| crystal | space group | case | method | computed E$_{g}$ [eV] |
|---|---|---|---|---|
| hexagonal NbTiCN | P-6m2, no. 187 | - | MN15-L | 0.00 |
| delta-YH$_{2}$ | Fm-3m, no. 225 | - | HSE06 | 0.00 |
| monoclinic CaBiBS$_{4}$ | C2/m, no. 12 | - | HSE06 | 2.76 |
| trigonal Mg$_{3}$SnS$_{2}$Te$_{2}$ | P3m1, no. 156 | under 6 GPa | evGW@r2SCAN | 1.69 |
| SrSnN2 | I-42d | on the lattice of CaSnN2 | HSE06 | 2.83 |
| triclinic ordered CaAl$_{0.75}$Ga$_{0.25}$AsO | P1, no. 1 | - | HSE06 | 2.74 |
| Cs3Au3P2 | R-3m | +0.75% uniaxial strain along [11-20] | HSE06 | 1.74 |
| hexagonal Sc$_{2}$Te | P6$_{3}$mc, no. 186 | - | HSE06 | 0.00 |
| tetragonal V$_{3}$Mo$_{2}$ | I4/mmm, no. 139 | in the Ti$_{3}$Mo$_{2}$ lattice | PBEsol | 0.00 |
| trigonal Hf$_{2}$Zr$_{2}$CN$_{3}$ | P-3m1, no. 164 | - | WC | 0.00 |
| tetragonal InScTi$_{2}$Ag$_{2}$ | I4mm, no. 107 | - | PBEsol+DMFT | 0.00 |
| orthorhombic Mg$_{2}$SbAsO$_{6}$ | Cmcm, no. 63 | - | HSE06 | 4.37 |
| tetragonal BaSrZn | P4/mmm, no. 123 | - | r2SCAN | 0.00 |
| HfPtCuZn | F-43m | on the lattice of TaPtCuZn | PBEsol | 0.00 |
| HfPdZn4 | P6/mmm | - | OFR2 | 0.00 |
| triclinic InBiTa$_{2}$O$_{8}$ | P-1, no. 2 | - | HSE06 | 4.45 |